| Formula | System | Method | Remark | Result |
|---|---|---|---|---|
| a (110) superlattice of rock-salt MgO and ZnO | 2 and 2 cation planes in turn, stress-free, space group Pmmn | r²SCAN+rVV10 | not checked against measurements | mean magnesium–ligand distance 2.096 Å; minimum first-shell bond length R$_{min}$ of Mg 2.090 Å; effective number of neighbours coordinating magnesium 6; largest Mg displacement magnitude u$_{max}$ from ideal positions 0.00 Å; mean zinc–ligand distance 2.127 Å; minimum first-shell bond length R$_{min}$ of Zn 2.110 Å |
| (Ga, Li)-codoped rock-salt MgO (1 Ga and 1 Li replacing Mg, 16 formula units) | energetically most favorable arrangement found, stress-free cell (I4/mmm) | r²SCAN+rVV10 | not checked against measurements | mean magnesium–ligand distance 2.089 Å; minimum first-shell bond length R$_{min}$ of Mg 2.043 Å; effective number of neighbours coordinating magnesium 6; largest Mg displacement magnitude u$_{max}$ from ideal positions 0.05 Å; mean lithium–ligand distance 2.157 Å; minimum first-shell bond length R$_{min}$ of Li 2.135 Å |